Simulation summary

Compound & Space group & Functional & Maximum long-time d-shell magnetic moment in the paramagnetic phase [μB] & Maximum short-time (τ = 0) d-shell moment [μB] \\
\hline
Fe2Te & P-3m1 & PBEsol+DMFT & 2.261 & 2.569 \\